Calculated properties

Crystal, Case, Method, Remark, Result
Zr(cyclo[CCHCHCHCH])Cp adsorbed on Si-terminated ZrSi2(021) (axes c < a < b), -, rev-vdW-DF2, -, "shortest adsorbate-to-substrate Zr–Si bond distance 2.71 angstrom; minimum Zr-Zr bond length between adsorbate and surface 3.20 angstrom; shortest adsorbate-to-substrate C–Si bond distance 1.95 angstrom; shortest adsorbate-to-substrate C–Zr bond distance 2.56 angstrom; r_max(Zr–C), adsorbate-internal bonds 2.70 angstrom; maximum C-C bond length within the adsorbate 1.45 angstrom"
ZrCl₄ on clean CoSi₂(111) with a Si-Co-Si trilayer termination, "coverage 0.91 per nm², intact", r2SCAN+rVV10, "at best metastable, as a reacted form is lower in r2SCAN+rVV10", shortest Zr(adsorbate)-Si(surface) bond length 3.01 angstrom; shortest Zr(adsorbate)-Co(surface) bond length 2.63 angstrom; shortest Cl(adsorbate)-Si(surface) bond length 2.31 angstrom; largest change in d(Zr–Cl) from the free to the adsorbed molecule 0.240 angstrom
ZrCp(NMe2)3 adsorbed on bare C54-TiSi2(001), "coverage 0.64 per nm², intact", r2SCAN+rVV10, "the thin slab distorts; the surface is metastable, as it has a lower form; at best metastable, as a reacted form is lower in r2SCAN+rVV10", shortest Zr(adsorbate)-Si(surface) bond length 2.78 angstrom; shortest N(adsorbate)-Ti(surface) bond length 2.21 angstrom; largest change in d(Zr–N) from the free to the adsorbed molecule 0.273 angstrom; largest change in d(Zr–C) from the free to the adsorbed molecule 0.146 angstrom; largest change in d(C–N) from the free to the adsorbed molecule 0.035 angstrom